Simulation summary

Crystal & Symmetry & Functional & Result \\
\hline
LiTlCa$_{2}$O$_{4}$ & I4/mmm & hybrid DFT (HSE06) & calculated lowest direct bandgap 2.69 eV; calculated band-gap energy (incl. SOC) 1.72 eV \\
B1 YTe & - & DFT (r2SCAN) & ρ 6.14 g/cm³; crystal binding energy relative to isolated atoms 4.71 eV/atom; density of states at the Fermi level 0.573 per eV per atom \\